a-HfO₂ slab with 6.7 surface OH per nm², reaction O-H* + HfCl4 → O-HfCl3* + HCl at a full inhibitor layer of aniline (bound by aniline + OH* → C6H6N* + H2O; 4.2 per nm²), less one molecule per cell,, 1.19 nm² supercell, gas pressure 10 Pa by transition-state theory on r2SCAN+rVV10 (remark: not checked against measurements; from a constrained structure, not a true saddle; one patch of a glass that a learned potential made; the top may be a constrained point on the way into the layer; with estimated vibrations) → log10 of the net turnover frequency in s⁻¹ at 150 °C, neglecting competing reactions 3.9, log10 of the net turnover frequency in s⁻¹ at 250 °C, neglecting competing reactions 3.1, log10 of the net turnover frequency in s⁻¹ at 350 °C, neglecting competing reactions 2.5